Computed values

r²SCAN predicts that Rb2As3 in Fmmm has an ε∞ (r2SCAN) of 5.08.